Calculated properties

Pd8Ge2Bi (C2/m, No. 12)
functional: SevenNet-0 (machine-learned potential)
lowest optical-branch frequency at the BZ center (negative for an imaginary mode): 49.71 1/cm

InTlNi4Hf4Sb2 (I-4, No. 82)
functional: PET-OMat-S+D3(BJ) (machine-learned potential)
lowest optical-branch frequency at the BZ center (negative for an imaginary mode): 79.58 1/cm

CdZn2O3 (Cmc21, No. 36)
functional: HSE06
lowest optical-branch frequency at the BZ center (negative for an imaginary mode): 79.63 1/cm

CdK2Ge (Cmcm, No. 63)
functional: GGA-PBEsol
lowest optical-branch frequency at the BZ center (negative for an imaginary mode): 54.23 1/cm